First-principles data

compound  space group  functional  largest atomic moment [μB]  magnetisation [T]  lead of parallel spins over the best other order [meV per magnetic atom]
AgSO4  C2/c  DFT-r2SCAN  0.47  0.00  -10